DFT results

In experiments on LiFeO2 (cubic, Fm-3m), the density is 4.368 g/cm³ (single crystal). According to r2SCAN+U, LiFeO$_{2}$ in C2/m, No. 12 has a calculated density of 4.34 g/cm3 and a formation energy with respect to competing phases of 25 meV atom⁻¹.
At the DFT-PBE level, La$_{2}$Y$_{4}$O$_{9}$ in C2/m, No. 12 shows a calculated density of 5.73 g/cm3 and an E$_{coh}$ per atom of 7.03 eV per atom.
According to r2SCAN+D4, C2NS2Cl3 in P-1 has a calculated density of 2.10 g/cm3 and a formation energy with respect to competing phases of 174 meV atom⁻¹.
According to DFT-r2SCAN, Pt2Bi in Fd-3m has a calculated density of 17.23 g/cm3, a formation energy with respect to competing phases of 191 meV atom⁻¹, an E$_{coh}$ per atom of 4.54 eV per atom and a DOS(E$_{F}$) of 1.00 per eV per atom.